4H-SiC, Mo atom occupying a Si lattice site (Mo_Si), at the 2a Wyckoff position with 4 C nearest neighbours, average distance 1.88 Å; HSE; most positive thermodynamically stable charge state: 2 e
tetragonal P42/nmc ZrO2 with Y substituting 6.25% of the cation sites and charge-compensating vacancies on 1.56% of the O sites, in-plane cell vectors of the polar phase's (111) plane scaled by +3% biaxial strain, own orientation of lowest energy, one special quasi-random Zr30Y2O63 cell; GGA-PBEsol (remark: the same calculation in r2SCAN+rVV10 missed its lab check; the tetragonal cell is distorted, and is tetragonal only on average); εr^S (static, mean): 48.8; static εzz at fixed strain, z along the film normal and the fourfold axis at about 55° to z: 28.5; smallest eigenvalue of the static εr tensor at zero strain change: 22.0; intermediate principal clamped static permittivity ε^S: 41.9; largest principal static εr at constant strain: 82.5